Computed values

hexagonal Rh<sub>2</sub>Al<sub>5</sub> (P6<sub>3</sub>/mmc, No. 194), neutral Al vacancy defect (Vac<sub>Al</sub>) (next to 4 Al and 3 Rh), calculated in a cell of 28 atoms by SCAN -> density of states within about 0.4 eV of the Fermi energy 0.307 states/eV per atom
PdCoO<sub>2</sub> delafossite by PBE -> density of states within about 0.4 eV of the Fermi energy 0.282 states/eV per atom